Computed values

Within DFT-PBEsol, V₂PdSi₂ [#71] is found to have a formation enthalpy of -0.48 eV atom⁻¹.
Within DFT (r2SCAN), TaNi₂Cu [#119] is found to have a formation enthalpy of -0.13 eV atom⁻¹.